Calculations on Ti3GeO8 (Pm) (+2% uniaxial strain along [010]) with PET-OMAD-S (machine-learned potential) yield a strain energy of 2.913 meV per atom and a longitudinal stress in uniaxial tension (+) or compression (−) of 2.964 GPa.
With PET-OMat-S (machine-learned potential), we obtain for ordered Cd0.5Zn0.5S (P3m1) (-0.5% biaxial strain in the (0001) plane) a strain energy of 0.378 meV per atom and a half-trace of the in-plane stress tensor (compression negative) of -0.528 GPa.
With GGA-PBE, we obtain for ordered Cd0.5Mg0.5S0.5Se0.5 (P3m1) (+1.5% biaxial strain in the (0001) plane, other dimensions held) a static dielectric constant of 9.0.
Calculations on TaWMo2Si8 (Pmmm) (+0.75% biaxial strain in the (100) plane) with GGA-PBEsol yield an electronic DOS in a window of about ±0.4 eV centered on the Fermi energy of 0.218 states/eV per atom, a strain energy of 1.909 meV per atom and a half-trace of the in-plane stress tensor (compression negative) of 3.158 GPa.